Computed values

| formula | symmetry | functional | e-ph coupling parameter λ from the r²SCAN meta-GGA |
|---|---|---|---|
| SmCd3 | Pm-3m, #221 | linear response in r²SCAN | 0.96 |
| Ho5In3 | I4/mcm, #140 | linear response in r²SCAN | 0.47 |